First-principles data

Within r²SCAN ΔSCF, an In atom (with a share of the trapped electrons; neighbours O at 2.12, 2.15, 2.21 and 2.33 Å; nearest metal Ga at 2.63 Å; 1.85 Å from the defect) at an O vacancy (charge 0; the missing O was bonded to 1 In and 2 Ga; nearest metals Ga at 1.4 Å, In at 1.9 Å, Ga at 2.2 Å, In at 3.6 Å and Ga at 3.7 Å) in amorphous In-Ga oxide (In:Ga = 1:1) (remark: not checked against measurements; a learned potential made the glass) is found to have an In 3d binding energy relative to the average for indium in the defect-free film of -0.38 eV.